Calculations on a sheet of Ga2TeS with HSEsol (remark: doubtful) yield a VBM depth below vacuum of 5.3 eV.

With N12, we obtain for the (010) face of Bi$_2$Ba$_5$O$_2$ in #12 (film 5.5 angstroms in thickness) a VBM depth below vacuum of 1.8 eV.

With HSE06, we obtain for the (001) face of ZnCaP in #12 (film 12.5 angstroms in thickness) a VBM depth below vacuum of 3.1 eV.

With HSEsol, we obtain for a two-dimensional crystal of Zr$_3$SSe$_5$ in #157 (1-layer) a VBM depth below vacuum of 6.3 eV.

With r2SCAN+SOC, we obtain for a two-dimensional crystal of ReMoS$_4$ a VBM depth below vacuum of 5.0 eV.

With LDA, we obtain for a sheet of Hf3Ti2S10 in C2/m (1 layer) a VBM depth below vacuum of 6.3 eV.

Calculations on a (100)-oriented slab of CaRbCsCl$_4$ (with a thickness of about 8 Å) with HSE06 yield a VBM depth below vacuum of 6.8 eV.

Calculations on the (10-11) surface of SrOs2O6 in P-31m (6.8 Å film) with HSE06 yield a VBM depth below vacuum of 4.6 eV.

Calculations on the (100) face of In$_2$CuAgSe$_4$ in #121 (film 8.9 angstroms in thickness) with HSEsol yield a VBM depth below vacuum of 6.2 eV.

With r2SCAN, we obtain for the (010) face of Li$_2$FrAs in #59 (film 17.6 angstroms in thickness) a VBM depth below vacuum of 2.6 eV.

Calculations on the (100) surface of ZrTiAs2Te2 in Imm2 (3.6 Å film) with LDA yield a VBM depth below vacuum of 4.6 eV.

Calculations on the (110) surface of GaInAs2 in Pmc21 (3.6 Å film) with r2SCAN yield a VBM depth below vacuum of 5.4 eV.

With HSE12s, we obtain for the (001) surface of PbPo in Fm-3m (13.1 Å film) a VBM depth below vacuum of 4.7 eV.

With r2SCAN+D3(BJ), we obtain for the (100) face of Sr$_2$CeO$_4$ (distrontium cerate) in #55 (film 9.1 angstroms in thickness) a VBM depth below vacuum of 5.1 eV.

Calculations on the (110) face of ZnGeN$_2$ (zinc germanium nitride) in #122 (film 4.8 angstroms in thickness) with HSEsol yield a VBM depth below vacuum of 6.5 eV.

Calculations on the (10$\bar{1}$0) face of Sn$_3$Pb$_3$S$_2$Se$_4$ in #164 (film 7.3 angstroms in thickness) with HSE06 yield a VBM depth below vacuum of 5.2 eV.